DFT results

Task: estimate the a search for surface states (r2SCAN) result for Al4Ge3O12 (space group #10) (remark: may differ on a face or cut of like energy).
Answer: calculated extent of unoccupied surface states into the band gap 0.43 eV, calculated intrusion of filled surface bands into the bulk gap 0.31 eV and calculated total extent of surface states into the band gap 0.74 eV